Calculated properties

At the r2SCAN on HSE06 geometries level, Be on B's site next to C on B's site in h-BN (P63/mmc) (at the measured lattice, charge -1, spin 1/2, about Cs symmetry, nucleus: B with 3 N at 1.41 to 1.48 Å, 2.47 Å from the atom with the most spin) (remark: in a test radical the isotropic part was over 25% off the all-electron value) shows a ¹¹B isotropic HFCC of 12.0 MHz and a b(¹¹B) (A∥ = a + 2b) of 5.70 MHz.